DFT results

Zn2WO4 in C2/c, W on Zn's site / r2SCAN with HSE06 band edges (remark: further charges may be stable) / emission FWHM at 300 K for electron capture in charge state +1 0.42 eV
C14H18Cu2N2O14 in P-1, (010) face, terminated by H (out of HO) over CH (out of CuCHO), 2 H, C, HO2N, 2 H, ON (out of HO2N), C, half a plane of H and CuCHO, from the bulk band edges / HSE06 / electron affinity χ 3.0 eV
BeZnSi2As4 in I-4, Li on Zn's site, in the growth that favours it most / r2SCAN with HSE06 band edges / formation energy for E_F in the middle of the band gap 0.31 eV
half-Heusler MgPtSb, (110) face, terminated by MgPtSb over MgPtSb / r2SCAN / mean in-plane tensile surface stress 0.6 N/m
BaPdSc2Se4 in Cmcm, selenium vacancy, Wyckoff 4c, x = 0, y = 0.45, z = 0.25, in the chemical potential limit that most favors the defect / r2SCAN with HSE06 band edges / formation energy for E_F in the middle of the band gap 0.78 eV
divanadium carbide in Pnma, (101) face, terminated by V over V and V / r2SCAN / WF 3.8 eV
In2Te2Se in Cc, Te on In's site, site 4a at 0.05 0.26 0.51 / r2SCAN+rVV10 with HSE06 band edges / E(3−/2−) - E_VBM 1.66 eV / E_CBM - E(3−/2−) 0.03 eV
barium hexafluorogermanate in R-3m, native fluorine interstitial / r2SCAN with HSE06 band edges / no. of unpaired electrons for defect charge +1 0.00 / no. of unpaired electrons for defect charge 0 1 / no. of unpaired electrons for defect charge -1 0.00
MnMoTeO6 in P21212, (001) face, terminated by 2 O over Mo / r2SCAN+U+rVV10 / surface relaxation Δz of the outer O atoms (relative to the slab center, outward positive) -0.01 angstrom
Li2SrGeS4 in I-42m, germanium vacancy, under the most favorable growth conditions for the defect / r2SCAN with HSE06 band edges (remark: further charges may be stable) / defect formation energy at the valence band maximum (q = -4) 11.45 eV
B20 ruthenium monosilicide, indium atom occupying a silicon lattice site, under the most favorable growth conditions for the defect / r2SCAN with HSE06 band edges / defect formation energy at the valence band maximum (q = 0) 1.75 eV / defect formation energy at the valence band maximum (q = -1) 1.76 eV
Sc4GeS2 in Cmcm, (001) face, terminated by Sc over S, Sc and ScGe and, on the other side, terminated by S over Sc and ScGe / r2SCAN / mean surface energy γ 1.16 J m-2 / isotropic part of the mean tensile surface stress 1.1 N/m
Mg2CdZnSe4 in I-42m, F on Se's site / HSE06 / E(−/+) - E_VBM 2.33 eV / E_CBM - E(−/+) 0.38 eV
ScFeC2 in P4/nmm, (100) face, terminated by ScFeC2 over ScFeC2 / r2SCAN / surface energy σ 2.0 J m-2
BaMo2O2(P2O7)2 in P21/c, (010) face, terminated by half a plane of O over half a plane of O, MoP, O, O, O, O, P, O, O, Ba, O, O, P, O, O, O, O, MoP, 2 O, 2 O and MoP / r2SCAN+U / surface relaxation Δz of the outer O atoms (relative to the slab center, outward positive) 0.34 angstrom
zinc(II) sulfide in P63mc, (10-10) face, terminated by Zn5S5 over Zn6S6 / r2SCAN / surface relaxation Δz of the outer S atoms (relative to the slab center, outward positive) 0.22 angstrom